| compound | space group | case | functional | remark | result | observed |
|---|---|---|---|---|---|---|
| ordered AlTe0.5Se0.5 | P63mc | - | PET-MAD-S 1.6+D3(BJ) (machine-learned potential) | - | lowest zone-center optical phonon frequency (negative if imaginary) 19.54 cm-1 | - |
| LiNbIrAl | F-43m | - | WC | - | lowest zone-center optical phonon frequency (negative if imaginary) 195.4 cm-1 | - |
| MgZrCo2 | Fm-3m | - | EAM (force field) | - | lowest zone-center optical phonon frequency (negative if imaginary) 170.2 cm-1 | - |
| Ga2U | P6/mmm | - | BEEF-vdW | doubtful: the cell's symmetry or starting geometry may have kept it from a lower structure | lowest zone-center optical phonon frequency (negative if imaginary) 114.8 cm-1 | - |
| Fe3AlB4 | Pmmm | - | PET-OMat-S (machine-learned potential) | - | lowest zone-center optical phonon frequency (negative if imaginary) 138.5 cm-1 | - |
| HfIrAg | Cmcm | - | PBEsol | - | lowest zone-center optical phonon frequency (negative if imaginary) 59.95 cm-1 | - |
| InPt5Co4 | P4/mmm | - | PET-OMat-S (machine-learned potential) | - | lowest zone-center optical phonon frequency (negative if imaginary) 35.26 cm-1 | - |
| Ca4TiRuO8 | Cmmm | - | MACE-MPA-0 (machine-learned potential) | - | lowest zone-center optical phonon frequency (negative if imaginary) -146.4 cm-1 | - |
| NaAlSiSe4 | I-4 | - | PBEsol | - | lowest zone-center optical phonon frequency (negative if imaginary) 48.50 cm-1 | - |
| Mn4WTa5 | P4/mmm | - | SevenNet-l3i5 (machine-learned potential) | - | lowest zone-center optical phonon frequency (negative if imaginary) 28.69 cm-1 | - |
| SnTiBa2O6 | Fm-3m | biaxially strained by -2.25% in the (001) plane | PBEsol | - | lowest zone-center optical phonon frequency (negative if imaginary) 83.91 cm-1; orientationally averaged electronic relative permittivity ε_r,∞ 5.253; isotropically averaged refractive index n(λ → ∞) 2.292; double refraction (n_e − n_o) -0.006 | - |
| MgLa3O | Pmmm | - | HISS | - | lowest zone-center optical phonon frequency (negative if imaginary) 62.64 cm-1 | - |
| CsH | Pm-3m | biaxially strained by +2% in the (111) plane | PBEsol | - | lowest zone-center optical phonon frequency (negative if imaginary) 308.5 cm-1; orientationally averaged electronic relative permittivity ε_r,∞ 3.879; isotropically averaged refractive index n(λ → ∞) 1.970; double refraction (n_e − n_o) -0.004 | unstrained CsH (Fm-3m): refractive index 1.28 (at 589 nm) |
| Cu3Co4 | R-3m | - | SevenNet-l3i5 (machine-learned potential) | - | lowest zone-center optical phonon frequency (negative if imaginary) 51.59 cm-1 | - |
| ordered W0.5Mo0.5S1.5Se0.5 | - | two-dimensional structure, uniaxial ΔL/L_0 = +2% along the in-plane direction orthogonal to a shortest lattice vector | GFN1-xTB (tight binding) | - | lowest zone-center optical phonon frequency (negative if imaginary) 103.2 cm-1 | - |
| Rh4LaCaGe4 | P4/mmm | - | PBEsol | - | lowest zone-center optical phonon frequency (negative if imaginary) 69.54 cm-1 | - |
| ZrIn2MgN4 | Pmm2 | - | PET-OMAD-S (machine-learned potential) | - | lowest zone-center optical phonon frequency (negative if imaginary) 72.84 cm-1 | - |
| SnNi3Y2Ge4 | P-4m2 | - | MACE-MPA-0 (machine-learned potential) | - | lowest zone-center optical phonon frequency (negative if imaginary) 26.43 cm-1 | - |
| Mn5Mo3 | P4/mmm | - | PET-OMat-S (machine-learned potential) | - | lowest zone-center optical phonon frequency (negative if imaginary) 73.39 cm-1 | - |
| Sr2LuInTe4 | P2/m | - | PET-OMat-S (machine-learned potential) | - | lowest zone-center optical phonon frequency (negative if imaginary) 38.89 cm-1 | - |
| C22H14 | P-1 | at 1 GPa | rVV10 | doubtful: the cell isn't fully relaxed | lowest zone-center optical phonon frequency (negative if imaginary) 47.98 cm-1 | - |
| Cd6Ni | R-3 | - | PBEsol | - | lowest zone-center optical phonon frequency (negative if imaginary) 63.52 cm-1 | - |
| langasite-type Sr3Al3Si2NbO14 | - | - | PBEsol | - | lowest zone-center optical phonon frequency (negative if imaginary) 78.12 cm-1; orientationally averaged electronic relative permittivity ε_r,∞ 3.347; isotropically averaged refractive index n(λ → ∞) 1.829; double refraction (n_e − n_o) 0.051 | - |
| ordered SrAuP0.5As0.5 | P-6m2 | - | MACE-MPA-0 (machine-learned potential) | - | lowest zone-center optical phonon frequency (negative if imaginary) 53.27 cm-1 | - |